We ran r²SCAN on CaBiSbO6 (P312) and found that its calculated density is 6.13 g/cm3, its energy above the convex hull of competing phases is 41 meV/atom and its cohesive energy per atom is 4.43 eV/atom.
When lithium pertechnetate (LiTcO4) (Fd-3m) is calculated with r²SCAN, the calculated density is 3.49 g/cm3, the energy above the convex hull of competing phases is 51 meV/atom and the cohesive energy per atom is 4.94 eV/atom.
We ran r²SCAN on Ca2LaN2 (P-3m1) and found that its calculated density is 3.69 g/cm3, its energy above the convex hull of competing phases is 15 meV/atom, its cohesive energy per atom is 4.67 eV/atom and its N(EF) is 0.16 per eV per atom.
When LiCu2 (R-3m) is calculated with optB86b-vdW, the calculated density is 6.11 g/cm3, the energy above the convex hull of competing phases is 56 meV/atom and the N(EF) is 0.31 per eV per atom.
We ran r²SCAN on K3PtH6 (R-3m) and found that its calculated density is 2.99 g/cm3, its cohesive energy per atom is 2.55 eV/atom and its N(EF) is 0.014 per eV per atom.
In experiments on TeO2 (P41212), the cohesive energy is 3.57 eV per atom (heats of formation). In experiments on TeO2 (paratellurite, P43212), the density is 6.018 g/cm³ (X-ray). When tellurium(IV) oxide (TeO2) (P21/c) is calculated with r2SCAN+rVV10, the calculated density is 5.77 g/cm3, the energy above the convex hull of competing phases is 11 meV/atom and the cohesive energy per atom is 3.84 eV/atom.
When InGeS (R-3m) is calculated with r2SCAN+rVV10, the calculated density is 4.81 g/cm3, the energy above the convex hull of competing phases is 23 meV/atom and the cohesive energy per atom is 3.72 eV/atom.
Experiment gives Li2NbOF5 (Li2ZrF6 type, P-31m) a density of 3.8 g/cm³ (powder). When Li2NbOF5 (Cm) is calculated with r²SCAN, the calculated density is 3.75 g/cm3, the energy above the convex hull of competing phases is 7 meV/atom and the cohesive energy per atom is 5.11 eV/atom.
We ran r2SCAN+rVV10 on Tl2Se3Cl2 (C2) and found that its calculated density is 5.81 g/cm3, its energy above the convex hull of competing phases is 37 meV/atom and its cohesive energy per atom is 2.86 eV/atom.
We ran r²SCAN on RaGeTeO6 (P312) and found that its calculated density is 6.32 g/cm3, its energy above the convex hull of competing phases is -54 meV/atom and its cohesive energy per atom is 4.67 eV/atom.
We ran GGA-PBE on CaPt2CdH (P4/mmm) and found that its calculated density is 11.05 g/cm3, its energy above the convex hull of competing phases is 50 meV/atom, its cohesive energy per atom is 3.79 eV/atom and its N(EF) is 0.25 per eV per atom.
When CaPb2O3 (Immm) is calculated with r²SCAN, the calculated density is 8.46 g/cm3, the energy above the convex hull of competing phases is 170 meV/atom and the cohesive energy per atom is 4.44 eV/atom.